m-HfO2, Ta–N complex (Ta_{Hf}–N_{i}), defect charge 0, O site with CN = 3, host d(O–Hf) = 2.04–2.14 Å
functional: r²SCAN
remark: such values missed their lab check, which had only other elements
initial-state Hf 4f binding-energy shift from the perfect crystal (one atom 2.4 Å from the defect's centre): -0.05 eV
initial-state Hf 4f binding-energy shift from the perfect crystal (one atom 3.0 Å from the defect's centre): -0.09 eV
initial-state Hf 4f binding-energy shift from the perfect crystal (one atom 3.6 Å from the defect's centre): 0.13 eV